Calculations on Al$_{2}$CuAg (P$\bar{6}$m2, #187) with r2SCAN yield a volume per atom of 14.9 Å³ per atom. Calculations on Pt$_{2}$SnTaSe$_{8}$ (P2/m, #10) with r2SCAN+D3(BJ) yield a volume per atom of 23.1 Å³ per atom. Calculations on ZnMg$_{2}$O$_{3}$ (Immm, #71) with PBE yield a volume per atom of 9.8 Å³ per atom. With rev-vdW-DF2, we obtain for Mo$_{2}$W$_{2}$Se$_{7}$Te (Pm, #6) (-1.5% isotropic strain within the (100) plane) a volume per atom of 20.8 Å³ per atom. With PBE+U, we obtain for Sn$_{2}$Eu$_{4}$Si$_{3}$Ge (Amm2, #38) a volume per atom of 26.0 Å³ per atom. With LDA, we obtain for Mo$_{4}$TaTi (P2/m, #10) (+0.75% isotropic strain within the (001) plane) a volume per atom of 15.5 Å³ per atom. Calculations on GaSbP6 (R3m) (+2% biaxial strain in the (0001) plane) with PBEsol yield a volume per atom of 19.0 Å³ per atom. With PET-OMat-S (machine-learned potential), we obtain for Sr2AuSbS4 (Pmmm) (at 1.5 GPa) a volume per atom of 24.4 Å³ per atom. With MACE-MPA-0 (machine-learned potential), we obtain for GaFe$_{3}$Mn$_{3}$Ge (P4mm, #99) a volume per atom of 12.4 Å³ per atom. With MACE-MPA-0 (machine-learned potential), we obtain for SnSi$_{2}$Ge$_{3}$ (Imm2, #44) (-3% [010] uniaxial strain) a volume per atom of 23.6 Å³ per atom. With MACE-MPA-0 (machine-learned potential), we obtain for HfZrCrN$_{3}$ (I4mm, #107) a volume per atom of 11.1 Å³ per atom. Calculations on ordered Sc$_{0.5}$In$_{0.5}$N (P3m1, #156) with PET-OMat-S+D3(BJ) (machine-learned potential) yield a volume per atom of 14.9 Å³ per atom. With MACE-MPA-0 (machine-learned potential), we obtain for Bi$_{2}$Co$_{2}$BaO (P4/mmm, #123) a volume per atom of 24.7 Å³ per atom. With PBE, we obtain for GaAl2 (P-3m1) (+3% uniaxial strain along [0001]) a volume per atom of 17.5 Å³ per atom. With r2SCAN, we obtain for NbTa$_{2}$PO$_{10}$ (Pmm2, #25) a volume per atom of 11.4 Å³ per atom. With MACE-MPA-0 (machine-learned potential), we obtain for NiSb$_{3}$ (Im$\bar{3}$, #204) (-0.5% isotropic strain within the (110) plane) a volume per atom of 24.6 Å³ per atom.